Simulation summary

r2SCAN+rVV10 gives Co4Sb9As3 (R3, No. 146) a compression modulus of 102 GPa.
DFT-r2SCAN predicts that Pt4InBi2Te (P-6m2) has a compression modulus of 122 GPa.
r2SCAN+rVV10 gives ZnAlNOF6 (Pnma, No. 62) a compression modulus of 35 GPa.
r2SCAN+rVV10 gives orthorhombic perovskite TlCaCl3 (Pnma) a compression modulus of 26 GPa.